[r²SCAN+rVV10] C13H15ClN2O4 (space group P-1): me* = 3.50 m_e
[r2SCAN] Nb2VB4 (space group Immm): unscreened plasma frequency = 5.04 eV, rms band velocity at the Fermi level = 5.09 ×10⁵ m/s, λ × ρ0 = 10.6 ×10⁻¹⁶ Ω m², min. plasma freq. = 4.72 eV, Drude plasma energy (maximum over directions) = 5.46 eV, resistivity scaling figure of merit ρλ for the best axis = 8.51 ×10⁻¹⁶ Ω m²
[r2SCAN] La4PtSi3 (space group Pmm2): net spin moment = 0.14 μ_B/atom
[r²SCAN+rVV10] MgInAs (space group R-3m): EFG Vzz (Mg) = 0.56 ×10²¹ V/m², Mg quadrupolar asymmetry parameter ηQ = 0.00, size of the Mg NMR quadrupolar coupling CQ = 2.67 MHz, highest Mg NQR frequency = 0.802 MHz, EFG Vzz (In) = -3.09 ×10²¹ V/m², In quadrupolar asymmetry parameter ηQ = 0.00